Simulation summary

Se2Te3Zn5(11-20) (space group #160), 4.3 Å thick layer / WC / CBM depth below vacuum 2.86 eV
Al4SSeTe2, nanosheet / GGA-PBEsol (remark: doubtful) / CBM depth below vacuum 3.84 eV
AlN3Sc2(001) (space group #71), 13.9 Å thick layer / GGA-PBE / CBM depth below vacuum 2.71 eV
orthorhombic zinc germanium nitride(100), 5.4 Å thick layer / GGA-PBEsol / CBM depth below vacuum 4.25 eV